Calculations on Ge hopping along Ge(for Si³⁺)-O-Si⁴⁺ at a Si(110)/SiO2 interface, model G (across 7: Si-O-Si 130°) at -9.0% strain with PET-MAD (a learned potential) yield a formation energy referenced to the atom in crystalline Si of 1.76 eV and an energy difference for the hop (final minus initial) of 1.49 eV. Calculations on interfacial Si hopping in Si(111)/SiO<sub>2</sub> (model A, entry 18, path Si(0)-Si(+1)-O, Si-Si = 2.39 Å, Si-O-Si = 135 deg) with PET-MAD (a learned potential) yield a formation energy referenced to the atom in crystalline Si of 2.81 eV and a hopping barrier of 0.24 eV. With r2SCAN (VASP, on a learned potential's structure), we obtain for B migration along Si¹⁺–O–Si⁴⁺ at the Si(110)/SiO<sub>2</sub> interface (model A, crossing 34, Si–O–Si angle 164°) under +0.7% strain a formation energy referenced to the atom in crystalline Si of 1.68 eV and an energy difference for the hop (final minus initial) of 0.530 eV. Calculations on P diffusing in amorphous SiO<sub>2</sub> by the O-Si⁴⁺-O pathway (model B, site 27, Si-O-Si bond angles of 128° and 129°) with DFT-HSE06 yield a formation energy referenced to the atom in crystalline Si of 2.97 eV, an energy difference for the hop (final minus initial) of 1.03 eV and a hopping barrier of 1.03 eV. Calculations on O hopping along Si³⁺-BH(for O)-Sn(for Si³⁺) at a Si(110)/SiO2 interface, model D (across 13: Si-O-Si 137°) with PET-MAD (a learned potential) yield a formation energy referenced to the atom in crystalline Si of -1.93 eV and an energy difference for the hop (final minus initial) of 1.01 eV. Calculations on S migration along the O-Si⁴⁺-O path in amorphous SiO<sub>2</sub> (model C, around site 81, Si-O-Si angles 138° and 162°) with PET-MAD (a learned potential) yield a formation energy referenced to the atom in crystalline Si of 2.51 eV and an energy difference for the hop (final minus initial) of 0.653 eV. With DFT-HSE06, we obtain for the Si⁰–Ge–O diffusion step of silicon at the interface between (001)-oriented silicon and SiO<sub>2</sub> with substitutional germanium at the Si³⁺ position (structural model A, entry 5, 2.33 Å Si–Si separation, 131° Si–O–Si angle) a formation energy referenced to the atom in crystalline Si of 3.66 eV, an energy difference for the hop (final minus initial) of -0.0635 eV and a hopping barrier of 1.09 eV. Calculations on the Si⁰–Si²⁺–O hop of one arsenic atom at a rough Si(001)–SiO<sub>2</sub> boundary (no. 27, with Si–Si = 2.45 Å and Si–O–Si = 142°) with PET-MAD (a learned potential) yield a formation energy referenced to the atom in crystalline Si of 1.27 eV and a hopping barrier of 1.98 eV. Calculations on the C hop NH (O site) → Si⁴⁺ → O at SiO<sub>2</sub>/Si(110) (model A, around site 8, Si-O-Si = 129° and 153°, ε = -5.0%) with PET-MAD (a learned potential) yield a formation energy referenced to the atom in crystalline Si of 3.14 eV and an energy difference for the hop (final minus initial) of 1.79 eV. Calculations on lead diffusion via Si³⁺ → O → Si⁴⁺ at a rough Si(001)–SiO<sub>2</sub> interface (crossing 1, Si–O–Si bond angle of 115°) with PET-MAD (a learned potential) yield a formation energy referenced to the atom in crystalline Si of 1.88 eV and an energy difference for the hop (final minus initial) of 0.656 eV. Calculations on Sb hopping along Si³⁺-O-Si⁴⁺ at a thick rough Si(001)/SiO2 interface, model E (across 7: Si-O-Si 129°) with DFT-HSE06 yield a formation energy referenced to the atom in crystalline Si of 2.46 eV and a hopping barrier of 1.10 eV. With r2SCAN (VASP, on a learned potential's structure, mesh: 2), we obtain for N hopping along S(for O)-Al(for Si⁴⁺)-O at a Si(110)/SiO2 interface, model A (around 29: Si-O-Si 143° and 157°) at -1.2% strain a formation energy referenced to the atom in crystalline Si of 0.942 eV and an energy difference for the hop (final minus initial) of 2.82 eV. With PET-MAD (a learned potential), we obtain for C hopping along Si⁰-Si³⁺-O at a Si(110)/SiO2 interface, model A (entry 8: Si-Si 2.34 Å, Si-O-Si 134°) at +4.0% strain a formation energy referenced to the atom in crystalline Si of 0.843 eV and an energy difference for the hop (final minus initial) of 3.27 eV. Calculations on Al migration along O-Si⁴⁺-O at the Si(001)/SiO<sub>2</sub> interface (model B, around site 32, Si-O-Si angles 157° and 152°) with PET-MAD (a learned potential) yield a formation energy referenced to the atom in crystalline Si of 2.89 eV and an energy difference for the hop (final minus initial) of -0.0331 eV. Calculations on O diffusion along the Si²⁺-NH-Si⁴⁺ path with NH in place of the bridging O (across 22, Si-O-Si bond angle 151°) in Si(001)/SiO<sub>2</sub> interface model B at a strain of +1.5% with r2SCAN (VASP, on a learned potential's structure) yield a formation energy referenced to the atom in crystalline Si of 2.44 eV and a hopping barrier of 1.59 eV. With HSE06 (VASP, on a learned potential's structure), we obtain for O migration along the O-Si⁴⁺-O path in a-SiO<sub>2</sub> under -2.1% strain (model B, site 50, Si-O-Si angles 129° and 134°) a formation energy referenced to the atom in crystalline Si of 4.31 eV and a hopping barrier of 2.20 eV. With HSE06 (VASP, on relaxed structures), we obtain for Pb hop along O–Ge–O (Ge for Si⁴⁺, Si(110)/SiO<sub>2</sub> interface, model D, around site 28, θ(Si–O–Si) = 158°, 135°) a formation energy referenced to the atom in crystalline Si of 0.743 eV and a hopping barrier of 0.912 eV. With PET-MAD (a learned potential), we obtain for O hopping along Si⁴⁺-BH(for O)-Si⁴⁺ in amorphous SiO2, model C (across 46: Si-O-Si 162°) a formation energy referenced to the atom in crystalline Si of -0.734 eV and an energy difference for the hop (final minus initial) of -0.173 eV. Calculations on the oxygen diffusion step along Si³⁺-AlH-Ge, with AlH in place of the bridging oxygen and germanium in place of the other Si³⁺, at the model D interface between (110) silicon and SiO<sub>2</sub> (crossing 13, Si-O-Si bond angle of 137°) with PET-MAD (a learned potential) yield a formation energy referenced to the atom in crystalline Si of -2.28 eV and an energy difference for the hop (final minus initial) of 1.56 eV. Calculations on K hopping along O-Si⁴⁺-O at a Si(111)/SiO2 interface, model A (around 6: Si-O-Si 130° and 120°) at -2.4% strain with PET-MAD (a learned potential) yield a formation energy referenced to the atom in crystalline Si of -7.42 eV and an energy difference for the hop (final minus initial) of 0.0107 eV. Calculations on carbon diffusion via the Si¹⁺-O-Ge route with germanium substituted for Si⁴⁺ in model A of the Si(110)/SiO<sub>2</sub> interface (across path 28, Si-O-Si bond angle 150°) at a strain of -0.1% with PET-MAD (a learned potential) yield a formation energy referenced to the atom in crystalline Si of 2.98 eV and an energy difference for the hop (final minus initial) of -0.437 eV. With HSE06 (CP2K, on relaxed structures), we obtain for Si hopping along Si¹⁺-C(for Si¹⁺)-O at a Si(110)/SiO2 interface, model D (entry 51: Si-Si 2.46 Å, Si-O-Si 149°) a formation energy referenced to the atom in crystalline Si of 0.691 eV and an energy difference for the hop (final minus initial) of -2.73 eV. With PET-MAD (a learned potential), we obtain for H migration along P–Si⁴⁺–O (P substituting for O) in amorphous SiO<sub>2</sub> (model E, around site 31, Si–O–Si angles 120° and 120°) a formation energy referenced to the atom in crystalline Si of -2.49 eV and a hopping barrier of 2.11 eV. With DFT-HSE06, we obtain for N hopping along Ge(for Si⁰)-Ge(for Si¹⁺)-SiH2(for O) at a Si(111)/SiO2 interface, model A (entry 19: Si-Si 2.30 Å, Si-O-Si 135°) a formation energy referenced to the atom in crystalline Si of -0.397 eV and a hopping barrier of 1.99 eV. With r2SCAN (VASP, relaxed, arrangements: 3), we obtain for Si hopping along Si⁰-Si²⁺-NH(for O) at a rough Si(001)/SiO2 interface (entry 27: Si-Si 2.45 Å, Si-O-Si 142°) at +1.0% strain a formation energy referenced to the atom in crystalline Si of 3.15 eV and an energy difference for the hop (final minus initial) of -0.666 eV.